Formula & Space group & System & Functional & Remark & Result & expt. \\
\hline
In2GaAlO6 & R3 & neutral In-on-Al antisite, 40-atom cell & GGA-PBE & - & computed largest energy gap near the Fermi level 1.811 eV; computed electronic gap between occupied and empty levels 1.811 eV & - \\
AgAlCd2Te4 & Pmm2 & I on the Te site (next to 1 Ag, 1 Al and 2 Cd), 1/16 substitution & r²SCAN & - & a 4.654 Å; b lattice parameter 9.123 Å; c-axis lattice parameter 6.356 Å; ⟨d⟩ from the doped site to its 4 NNs 3.135 Å; ΔV/V (per-atom volumes) 1.559 % & - \\
CdHgTe2 & Pmc21 & (110) facet, 8.0 Å thick & SevenNet-0 (machine-learned potential) & - & E_surf 0.10 J m⁻² & - \\
Se2Sn3Te & P-3m1 & neutral Sn-on-Te antisite, supercell of 24 atoms & GGA-PBEsol & - & average displacement of first-nearest-neighbor atoms away from the defect site -0.124 Å; largest atomic shift in the host crystal 0.126 Å & - \\
Na2PdC2 & P-3m1 & Ag substituting for Pd, 1 in 6 & r²SCAN & - & a 4.437 Å; c-axis lattice parameter 5.254 Å; ⟨d⟩ from the doped site to its 2 NNs 2.017 Å; ΔV/V (per-atom volumes) 0.282 % & - \\
MoSeTe & Pmn21 & 2D form, 2 monolayers & r2SCAN+D3(BJ) & - & cleavage energy 0.38 J m⁻² & - \\
tetragonal barium dioxide & - & - & r2SCAN+D3(BJ) & - & computed largest energy gap near the Fermi level 2.624 eV; computed electronic gap between occupied and empty levels 2.624 eV & - \\
C3Mo2Nb2Ta2 & C2/m & - & GGA-PBEsol & - & a 11.06 Å; b lattice parameter 3.083 Å; c-axis lattice parameter 7.155 Å; theoretical density 10.82 g/cc; average nearest-neighbor distance 2.138 Å; angle between the a and c axes of the conventional cell 102.8 degrees & - \\
As2Ga5In2P5 & R3m & - & GGA-PBE & - & formation energy from the elements -0.33 eV atom⁻¹ & - \\
β-trisilicon tetranitride & P63/m & (0001) facet, 5.9 Å thick & PBE+D3(BJ) & - & E_surf 3.07 J m⁻² & Si3N4 (phase not stated): mean surface energy 1.8 J/m² (clean powder surface) \\
AlGa5N6 & P31m & (10-10) facet, 4.8 Å thick & GGA-PBE & - & average nearest-neighbor distance 1.877 Å; separation of the film's two opposite outermost atomic planes 3.288 Å; shortest nearest-neighbor distance 1.856 Å & - \\
P4Si3 & I-43d & neutral Si monovacancy, supercell of 28 atoms & revTPSS & doubtful: the average over energy may be far from the value at the Fermi level itself, and can even change the other way & DOS within ~0.4 eV of EF 0.292 states/eV per atom & - \\
magnesium titanium trioxide & - & (0001) surface slab, thickness ~9 Å, Sr replacing the outermost Mg atoms & HSE03 & - & computed Eg (direct) 3.261 eV & - \\
Ga2NAs & R3m & (11-20) surface, 5.4 Å film & GGA-PBE & - & VBM depth below vacuum 4.92 eV & - \\
Ge2SnTe3 & Cm & (010) facet, 4.2 Å thick & HSE03 & - & computed Eg (direct) 0.977 eV & - \\
Mo3S5Se & - & 2D form & GGA-PBEsol & doubtful: it includes the strain energy of another functional's geometry & enthalpy of mixing from the two-dimensional end members MoSe2 and MoS2 of the same structure type -0.563 meV atom⁻¹ & - \\
Al5GaN6 & P3m1 & - & r²SCAN & - & computed largest energy gap near the Fermi level 4.037 eV; computed electronic gap between occupied and empty levels 4.037 eV & - \\
MgO2Zn & Cm & (010) facet, 6.6 Å thick & optB88-vdW & doubtful: it includes the strain energy of another functional's geometry & E_surf 1.50 J m⁻² & - \\
GaN2Sc & R-3m & neutral Sc monovacancy, relative to the pure elements, supercell of 28 atoms & GGA-PBE & - & formation enthalpy 8.15 eV & - \\
NNaSn & P63mc & (11-20) facet, 6.6 Å thick & HSE & - & computed Eg 1.35 eV & - \\
In2AlSb3 & Cm & Ti substituting for In (site 4 of 4), 25% Ti & GGA-PBE & - & total magnetization of the cell 1 Bohr magnetons; maximum site-projected spin moment 0.713 Bohr magnetons & - \\
Al6PAs5 & P3m1 & neutral As vacancy (site 1 of 5), 36-atom cell, from the pure elements & PBE+D3 & doubtful: it includes the strain energy of another functional's geometry & formation enthalpy 3.68 eV & - \\
P & Cmce & - & PBE+D4 & - & DOS within ~0.4 eV of EF 0.074 states/eV per atom & - \\
vacancy-ordered double perovskite Cs2SnCl6 & Fm-3m & (111) surface, 6.0 Å film & PBE+D3 & - & VBM depth below vacuum 6.64 eV & - \\